Crystal; Space group; Functional; Result
C₁₈H₁₀O₃S₃; P1̄; r²SCAN+rVV10 shifted to the HSE06 gap; "refractive index for 589 nm light polarised at an angle of 21° to the a-axis 1.77; index of refraction at 589 nm along a principal axis tilted 38° from b 2.36; refractive index at 589 nm at 23° to the c axis 3.66"
Pb₃UO₆; Pnma; DFT (r2SCAN); "energy above the convex hull 0.0 meV per atom; cohesive energy Ec 5.21 eV/atom; crystal density 9.00 g cm⁻³; heat of formation with spin-orbit effects included -2.056 eV/atom"
Hf₂ZrIn₃; Cmmm; DFT (r2SCAN); "electric field gradient Vzz at Hf 15.3 ×10²¹ V/m²; electric field gradient asymmetry η at the hafnium nucleus 0.02; size of the Hf NMR quadrupolar coupling CQ 1243 MHz; highest Hf NQR frequency 266 MHz; electric field gradient Vzz at Zr 5.56 ×10²¹ V/m²; electric field gradient asymmetry η at the zirconium nucleus 0.07"
BiSn₄Te₇; P3̄m1; r²SCAN+rVV10; "6s-projected electron count per Bi site in the occupied bands 2.0; centre of gravity of the occupied Bi 6s states with respect to the Fermi energy -10.95 eV; 6p-projected electron count per Bi site in the occupied bands 2.7; 5s-projected electron count per Sn site in the occupied bands 1.7; centre of gravity of the occupied Sn 5s states with respect to the Fermi energy -6.65 eV; 5p-projected electron count per Sn site in the occupied bands 2.2"